Simulation summary

Formula; Space group; Case; Method; Result
NbReS2Te2; Imm2, orthorhombic; neutral S monovacancy (next to 2 Nb and 1 Re), 36-atom cell, from the pure elements; r2SCAN meta-GGA; defect formation energy 3.61 eV
(11-20) HgZn4SeTe4 surface; R3m, rhombohedral; 4.3 Å film; WC; conduction band minimum below the vacuum level 3.11 eV